amorphous multicomponent oxide with In, Ga and Zn cations in a mole ratio of 3:2:1, 24 Ga atoms, defect-free, quenched sample 6; r2SCAN (remark: not checked against measurements; a learned potential made the glass); standard deviation of per-atom Ga 1s binding-energy shifts in the initial-state approximation 0.22 eV; minimum initial-state Ga 1s binding energy shift relative to the mean -0.46 eV; largest positive deviation of the initial-state Ga 1s core-electron binding energy (CEBE) from its mean over the atoms 0.39 eV